Calculated properties

| formula | case | theory | remark | result |
|---|---|---|---|---|
| amorphous Al2O3 with 7.2 OH/nm² | tetrakis(dimethylamido)hafnium adsorbed on a full inhibitor layer of acetic acid (bound by AcOH + OH* → C2H3O2* + H2O; 5.4 per nm²), less one molecule per cell,, surface cell area 1.11 nm², p = 10 Pa | transition-state theory on ωB97M-V//r²SCAN+rVV10 | not checked against measurements; one patch of a glass that a learned potential made; the reference layer relaxed to a lower form; the slab has a lower form; with estimated vibrations | log10(equilibrium coverage) of the molecularly adsorbed species at 250 °C, as a fraction of sites and with reactions neglected -9.1 |
| amorphous SiO2 with 4.1 OH/nm² | bis(ethylcyclopentadienyl)ruthenium adsorbed on a full inhibitor layer of (dimethylamino)trimethylsilane (bound by SiMe3(NMe2) + H* → SiC3H9* + C2H7N; 2.8 per nm²), less one molecule per cell,, surface cell area 1.45 nm², p = 10 Pa | transition-state theory on r²SCAN+rVV10 | not checked against measurements; one patch of a glass that a learned potential made; the slab has a lower form; with estimated vibrations | log10(equilibrium coverage) of the molecularly adsorbed species at 250 °C, as a fraction of sites and with reactions neglected -7.8 |
| clean W(110) | HfCl4 adsorbed on a full inhibitor layer of p-toluidine (bound by toluidine → C7H8N* + ½ H2; 2.0 per nm²), surface cell area 1.48 nm², p = 10 Pa | transition-state theory on rev-vdW-DF2//r²SCAN+rVV10 | not checked against measurements; with estimated vibrations | log10(equilibrium coverage) of the molecularly adsorbed species at 250 °C, as a fraction of sites and with reactions neglected -3.6 |
| clean Co(0001) | HfCl4 adsorbed on a full inhibitor layer of butanal (bound by butanal → C4H7O* + ½ H2; 6.1 per nm²), surface cell area 1.47 nm², p = 10 Pa | transition-state theory on r²SCAN+rVV10 | not checked against measurements; with estimated vibrations | log10(equilibrium coverage) of the molecularly adsorbed species at 250 °C, as a fraction of sites and with reactions neglected -10.0 |
| amorphous-like RuO2 layer on Ru(0001) with 3.8 surface OH per nm² (modelling Ru's native oxide) | RuO4 adsorbed, surface cell area 1.57 nm², p = 10 Pa | transition-state theory on r²SCAN+rVV10 | not checked against measurements; a structure isn't fully relaxed; includes a rearrangement of the surface; its electronic state is in doubt; one patch of a glass that a learned potential made | log10(equilibrium coverage) of the molecularly adsorbed species at 250 °C, as a fraction of sites and with reactions neglected 0.0 |
| amorphous Si3N4 with 4.3 NH2 and 4.3 NH per nm² | W(CO)6 adsorbed, 1.16 nm² cell, gas at 10 Pa | transition-state theory on HSE06-D3(BJ)//r²SCAN+rVV10 | not checked against measurements; one patch of a glass that a learned potential made; the slab has a lower form | log10(equilibrium coverage) of the molecularly adsorbed species at 250 °C, as a fraction of sites and with reactions neglected -6.9 |
| clean Ru(0001) | NH3 adsorbed on a full inhibitor layer of acetic acid (bound by AcOH → C2H3O2* + ½ H2; 7.6 per nm²), surface cell area 1.57 nm², p = 10 Pa | transition-state theory on optB88-vdW//r²SCAN+rVV10 | r2SCAN+rVV10 missed its lab check on layers' densities and losses; includes a rearrangement of the surface | log10(equilibrium coverage) of the molecularly adsorbed species at 250 °C, as a fraction of sites and with reactions neglected -11.0 |
| amorphous HfO2 with 6.7 OH/nm² | bis(ethylcyclopentadienyl)ruthenium adsorbed on a full inhibitor layer of ethanol (bound by EtOH + OH* → C2H5O* + H2O; 5.9 per nm²), surface cell area 1.19 nm², p = 10 Pa | transition-state theory on optB88-vdW//r²SCAN+rVV10 | not checked against measurements; one patch of a glass that a learned potential made; with estimated vibrations | log10(equilibrium coverage) of the molecularly adsorbed species at 250 °C, as a fraction of sites and with reactions neglected -4.9 |
| bare TiN(100) | MoF6 adsorbed on a full inhibitor layer of bis(dimethylamino)dimethylsilane (bound by SiMe2(NMe2)2 → SiC4H12N* + C2H6N*; 1.1 per nm²), less one molecule per cell,, 1.78 nm² cell, gas at 10 Pa | transition-state theory on optB88-vdW//r²SCAN+rVV10 | not checked against measurements; with estimated vibrations | log10(equilibrium coverage) of the molecularly adsorbed species at 400 °C, as a fraction of sites and with reactions neglected 0.0 |
| Cu2O(100) with 5.6 bridging OH per nm² (a model of copper's native oxide) | bis(ethylcyclopentadienyl)ruthenium adsorbed on a full inhibitor layer of bis(dimethylamino)dimethylsilane (bound by SiMe2(NMe2)2 + H* → SiC4H12N* + C2H7N; 1.4 per nm²), less one molecule per cell,, 1.43 nm² cell, gas at 10 Pa | transition-state theory on HSE06-D3(BJ)//r²SCAN+rVV10 | not checked against measurements; with estimated vibrations | log10(equilibrium coverage) of the molecularly adsorbed species at 250 °C, as a fraction of sites and with reactions neglected -1.4 |
| bare Mo(110) | MoCl5 adsorbed on a full inhibitor layer of HCOOH (bound by HCOOH → CHO2* + ½ H2; 7.2 per nm²), less one molecule per cell,, 1.54 nm² cell, gas at 10 Pa | transition-state theory on optB88-vdW//r²SCAN+rVV10 | not checked against measurements; with estimated vibrations | log10(equilibrium coverage) of the molecularly adsorbed species at 400 °C, as a fraction of sites and with reactions neglected 0.0 |
| clean Cu(111) | HfCl4 adsorbed on a full inhibitor layer of iodoethane (bound by EtI → C2H5* + I*; 2.7 per nm²), less one molecule per cell,, surface cell area 1.48 nm², p = 10 Pa | transition-state theory on r²SCAN+rVV10 | not checked against measurements; with estimated vibrations | log10(equilibrium coverage) of the molecularly adsorbed species at 250 °C, as a fraction of sites and with reactions neglected -0.4 |
| hydroxylated monoclinic ZrO2(-111) with 4.5 bridging OH nm⁻² | tetrakis(dimethylamido)hafnium adsorbed on a full inhibitor layer of butylphosphonic acid (bound by BuPO3H2 + OH* → PC4H10O3* + H2O; 4.5 per nm²), surface cell area 1.33 nm², p = 10 Pa | transition-state theory on rev-vdW-DF2//r²SCAN+rVV10 | not checked against measurements; the reference layer relaxed to a lower form; with estimated vibrations | log10(equilibrium coverage) of the molecularly adsorbed species at 250 °C, as a fraction of sites and with reactions neglected -10.1 |
| a-Ta2O5 (4.7 OH nm⁻²) with adsorbed Mo(CO)5 formed from Mo(CO)6 by release of CO | H2 adsorbed, surface cell area 1.27 nm², p = 10 Pa | transition-state theory on ωB97M-V//r²SCAN+rVV10 | not checked against measurements; one patch of a glass that a learned potential made; the slab has a lower form | log10(equilibrium coverage) of the molecularly adsorbed species at 250 °C, as a fraction of sites and with reactions neglected -6.6 |
| AlN(0001), with NH2 on three in four of the top Al atoms and NH3 on the rest, carrying the product of Mo(CO)6 → Mo(CO)5* + CO | H2 adsorbed, surface cell area 1.00 nm², p = 10 Pa | transition-state theory on HSE06-D3(BJ)//r²SCAN+rVV10 | not checked against measurements; the polar slab has an unscreened field | log10(equilibrium coverage) of the molecularly adsorbed species at 250 °C, as a fraction of sites and with reactions neglected -6.7 |
| amorphous Si2N2O with 1.7 NH2, 3.4 OH and 3.4 NH per nm² | SiH4 adsorbed, 1.18 nm² cell, gas at 10 Pa | transition-state theory on ωB97M-V//r²SCAN+rVV10 | not checked against measurements; one patch of a glass that a learned potential made; the slab has a lower form | log10(equilibrium coverage) of the molecularly adsorbed species at 250 °C, as a fraction of sites and with reactions neglected -7.5 |